Task: estimate the TASK result for NaZnTeH in R3̄m.
Answer: calculated VBM–CBM gap 3.63 eV

Q: What does GW (G₀W₀@r²SCAN) give for InAl₃P₃Sb in P3m1?
A: The calculated VBM–CBM gap is 1.33 eV.